Relaxed structures from a DFT study of these cases:
- the reaction CoCl2(PMe3)* + PMe3(g) → CoCl2(PMe3)2* at a top Co atom (originally bonded to 5 O) on bare CoO(100)
- the reaction CoCl2(PMe3)2* + 2 H* (on O) → Co vacancy holding 2 H + CoCl2(PMe3)2(g) at a top Co atom (originally bonded to 5 O) on bare CoO(100)
- the reaction Co* + 2 HCl(g) + 2 PMe3(g) → Co vacancy holding 2 H + CoCl2(PMe3)2(g) at a top Co atom (originally bonded to 5 O) on bare CoO(100)
- the etch reaction CoO(s) + 2 HCl(g) + 2 PMe3(g) → CoCl2(PMe3)2(g) + H2O(g) of bulk CoO (Fm-3m)
- a top Co atom (originally bonded to 5 O) carrying 2 Cl and 1 PMe3 (the surface has 2 H on its O atoms) on bare CoO(100)
- a top Co atom (originally bonded to 5 O) carrying 2 Cl and 2 PMe3 (the surface has 2 H on its O atoms) on bare CoO(100)

They can include metastable forms and reference structures, such as a clean host or a free molecule. Learned potentials proposed many of the starting structures, and made any amorphous part.

A slab (C6Cl2Co64H20O64P2), relaxed in r2SCAN+rVV10 with the first 32 atoms held:
158
Lattice="11.9444 0 0 2.9861 11.9028 0 0 0 25" pbc="T T F"
Co 1.493 1.45 6.023
Co 4.479 1.45 6.024
Co 7.465 1.45 6.023
Co 10.451 1.45 6.024
O 2.986 2.96 6
O 5.972 2.96 6
O 8.958 2.96 6
O 11.944 2.96 6
Co 1.493 4.425 6.023
Co 4.479 4.425 6.024
Co 7.465 4.425 6.024
Co 10.452 4.425 6.024
O 2.986 5.935 6
O 5.972 5.935 6
O 8.958 5.935 6
O 11.944 5.935 6
Co 4.479 7.401 6.023
Co 7.465 7.401 6.024
Co 10.451 7.401 6.024
Co 13.438 7.401 6.024
O 2.986 8.911 6
O 5.972 8.911 6
O 8.958 8.911 6
O 11.944 8.911 6
Co 4.479 10.377 6.023
Co 7.465 10.377 6.024
Co 10.451 10.377 6.023
Co 13.438 10.377 6.024
O 2.986 11.887 6
O 5.972 11.887 6
O 8.958 11.887 6
O 11.944 11.887 6
Co 2.992 0.027 8.087
Co 5.973 0.021 8.09
Co 8.961 0.024 8.088
Co 11.946 0.028 8.091
O 1.494 1.52 8.115
O 4.484 1.519 8.117
O 7.455 1.526 8.112
O 10.445 1.514 8.106
Co 2.991 3.009 8.105
Co 5.958 3.008 8.109
Co 8.95 3.001 8.092
Co 11.946 3.001 8.096
O 1.491 4.483 8.136
O 4.492 4.496 8.122
O 7.443 4.507 8.133
O 10.445 4.491 8.108
Co 2.998 5.974 8.101
Co 5.944 5.983 8.133
Co 8.953 5.976 8.091
Co 11.953 5.971 8.097
O 4.489 7.477 8.135
O 7.444 7.452 8.134
O 10.452 7.458 8.111
O 13.443 7.476 8.112
Co 3.002 8.936 8.123
Co 5.961 8.943 8.115
Co 8.962 8.943 8.088
Co 11.956 8.942 8.1
O 4.475 10.437 8.12
O 7.463 10.425 8.115
O 10.466 10.435 8.105
O 13.457 10.429 8.12
O 3.008 5.988 10.149
O 3.005 0.034 10.164
O 5.988 0.017 10.181
O 8.943 0.03 10.181
O 11.933 0.042 10.193
Co 1.492 1.526 10.209
Co 4.485 1.523 10.229
Co 7.45 1.524 10.208
Co 10.445 1.511 10.207
O 3.009 3.019 10.22
O 5.93 3.035 10.238
O 8.951 2.983 10.189
O 11.93 3.007 10.188
Co 7.44 4.495 10.216
Co 10.44 4.485 10.199
O 8.967 5.967 10.19
O 11.94 6 10.198
Co 13.492 7.432 10.226
Co 7.466 7.472 10.216
Co 10.477 7.474 10.22
O 5.968 8.933 10.245
O 8.993 8.948 10.173
O 11.986 8.928 10.218
Co 7.477 10.437 10.206
Co 10.466 10.445 10.198
Co 13.444 10.443 10.198
Co 4.49 10.458 10.197
Co 1.519 4.54 10.266
Co 4.432 4.538 10.299
O 3.02 8.932 10.307
O 5.913 6.007 10.367
Co 4.453 7.447 10.354
O 13.375 10.504 12.244
O 4.525 10.597 12.242
Co 2.994 0.107 12.259
Co 5.974 0.057 12.279
Co 8.95 0.092 12.287
Co 11.933 0.083 12.307
O 4.503 1.435 12.302
O 1.474 1.523 12.316
O 7.478 1.532 12.329
O 10.432 1.545 12.334
Co 2.79 3.023 12.294
Co 6.04 2.961 12.336
Co 11.841 3.009 12.284
Co 8.938 3.051 12.289
O 1.288 4.399 12.334
O 7.476 4.48 12.265
O 10.364 4.535 12.331
Co 11.887 5.904 12.281
Co 8.984 6.038 12.263
O 7.589 7.52 12.272
O 10.519 7.523 12.344
O 13.391 7.459 12.325
Co 9.014 9.003 12.276
Co 5.996 9.1 12.307
Co 11.891 9.07 12.286
O 7.503 10.421 12.293
O 10.436 10.499 12.321
Co 3.015 9.175 12.393
O 4.425 4.183 12.492
Co 6.184 6.076 12.453
O 4.639 7.695 12.603
H 2.17 6.931 12.696
H 4.39 4.776 13.258
H 2.204 4.656 14.292
H 6.884 10.924 14.433
Co 4.411 7.882 14.504
H 8.169 8.292 14.558
Cl 5.941 5.733 14.776
H 12.688 7.126 14.795
Cl 2.948 9.718 14.802
H 3.613 4.214 15.305
C 2.653 4.73 15.289
H 5.345 11.237 15.276
C 6.332 10.78 15.366
C 7.863 8.387 15.603
P 2.885 6.486 15.718
P 6.145 8.988 15.66
C 13.099 7.062 15.805
H 1.977 4.263 16.01
H 7.914 7.393 16.046
H 8.53 9.073 16.129
H 13.067 8.062 16.236
H 6.887 11.247 16.183
H 12.497 6.373 16.4
C 3.339 6.375 17.483
C 5.782 8.956 17.451
H 4.332 5.933 17.567
H 4.805 9.408 17.627
H 5.768 7.926 17.805
H 3.352 7.369 17.929
H 2.62 5.752 18.019
H 6.542 9.516 18.001
